Calculated properties

According to PBEsol on rescaled r²SCAN geometries, a free-standing (110) nanofilm (thickness 0.7 nm) of Ta (tantalum) (#229) (thickness: 3 atomic layers, adsorbate: N (ordered, top side only), coverage: 6.5 atoms/nm²) (remark: not checked against measurements) has a surface binding energy per adsorbed N atom with respect to ½ N2 (negative if favourable, not ZPE-corrected) of -2.32 eV. At the RPBE on rescaled r²SCAN geometries level, a free-standing (111) nanofilm (thickness 0.66 nm) of Rh (rhodium metal) (#225) (thickness: 3 atomic layers, adsorbate: N (ordered, top side only), coverage: 8 atoms/nm²) (remark: not checked against measurements) shows a surface binding energy per adsorbed N atom with respect to ½ N2 (negative if favourable, not ZPE-corrected) of 0.38 eV. According to RPBE on rescaled r²SCAN geometries, a free-standing (111) nanofilm (thickness 0.62 nm) of NiSi2 (nickel disilicide) (#225) (6 atomic planes, both surfaces ending in Si 0.78 Å above the adjacent Ni plane as cut, ordered N overlayer adsorbed on the upper surface at a coverage of 8 atoms nm⁻²) (remark: not checked against measurements) has a surface binding energy per adsorbed N atom with respect to ½ N2 (negative if favourable, not ZPE-corrected) of 1.53 eV. At the PBEsol on rescaled r²SCAN geometries level, a free-standing (111) nanofilm (thickness 1.78 nm) of Ir (iridium) (#225) (thickness: 8 atomic layers, adsorbate: N (ordered, top side only), coverage: 7.8 atoms/nm²) (remark: not checked against measurements) shows a surface binding energy per adsorbed N atom with respect to ½ N2 (negative if favourable, not ZPE-corrected) of 0.04 eV. At the RPBE on rescaled r²SCAN geometries level, a free-standing (110) nanofilm (thickness 1.05 nm) of RhAl (rhodium aluminide) (#221) (thickness: 5 atomic layers, adsorbate: N (ordered, top side only), coverage: 8 atoms/nm²) (remark: not checked against measurements) shows a surface binding energy per adsorbed N atom with respect to ½ N2 (negative if favourable, not ZPE-corrected) of 0.93 eV. At the RPBE on rescaled r²SCAN geometries level, a free-standing (001) nanofilm (thickness 0.64 nm) of TiSi2 (titanium disilicide) (#70) (a < b < c, 3 atomic layers thick, ordered N adlayer on the top surface at 5.1 atoms/nm²) (remark: not checked against measurements) shows a surface binding energy per adsorbed N atom with respect to ½ N2 (negative if favourable, not ZPE-corrected) of -1.10 eV. At the r²SCAN level, a free-standing (110) nanofilm (thickness 1.13 nm) of MoSi2 (molybdenum disilicide) (#139) (thickness: 5 atomic layers, adsorbate: N (ordered, top side only), coverage: 5.6 atoms/nm²) (remark: not checked against measurements) shows a surface binding energy per adsorbed N atom with respect to ½ N2 (negative if favourable, not ZPE-corrected) of -0.63 eV. At the RPBE on rescaled r²SCAN geometries level, a free-standing (111) nanofilm (thickness 0.74 nm) of NiAl (nickel monoaluminide) (#221) (thickness 9 atomic layers, two Al-terminated surfaces, plus an ordered top-side N adlayer, areal density 7.1 at./nm²) (remark: not checked against measurements) shows a surface binding energy per adsorbed N atom with respect to ½ N2 (negative if favourable, not ZPE-corrected) of 0.14 eV.